We ran WC on Rh3PtGa2 (space group P2/m) (remark: doubtful: it includes the strain energy of another functional's geometry) and found that its formation energy per atom is -0.5 eV atom⁻¹.
When WC-type niobium mononitride (uniaxial strain ε = -1% along [11-20]) is calculated with AM05, the lowest q = 0 optical phonon frequency ν_opt (minus sign if imaginary) is 531.4 cm^-1.
We ran rev-vdW-DF2 on tetragonal yttrium dicarbide (space group I4/mmm) (+2% biaxial strain parallel to (001), zero out-of-plane strain) and found that its calculated E_gap is 0.0 eV. When unstrained YC2 (CaC2 type (C11a), body-centred tetragonal, I4/mmm) is measured, the band gap is 0 eV (a metal, no gap).
We ran PBEsol on Ti6GaSb (space group Pm-3) and found that its lowest q = 0 optical phonon frequency ν_opt (minus sign if imaginary) is 114.2 cm^-1.
We ran PBEsol on Nb2Ti2CN2 (space group Imm2) and found that its V/N is 11 Å^3/atom.
When KRbSrCd2S4 (space group Cm) is calculated with r2SCAN, the highest Gamma-point phonon wavenumber of the calculated cell is 298.5 cm^-1 and the ΔH_mix relative to Rb2SrCd2S4 (C2/m) and K2SrCd2S4 (C2/m) is 1.053 meV/atom.
We ran HSE06 on Mg2AuAg (space group I-4m2) and found that its calculated E_gap is 0.0 eV.
We ran HSE06 on SrCuGe (space group P63/mmc) and found that its calculated E_gap is 0.0 eV.
We ran PBEsol on Be3Cd2Zn2Te7 (space group R3m) and found that its effective mass of electrons is 0.13 m0.
When SrBa2PbTeSe3 (space group Pm) is calculated with PBEsol, the Debye characteristic temperature from elastic data is 202.8 K.
We ran PET-OMAD-S (machine-learned potential) on rhombohedral trinickel carbide (+2% biaxial strain parallel to (10-10), zero out-of-plane strain) and found that its strain-induced change in total energy is 10.58 meV/atom and its mean biaxial stress (tension positive) is 8.539 GPa.
We ran LDA on HfCu2 (space group P6/mmm) and found that its V/N is 14 Å^3/atom.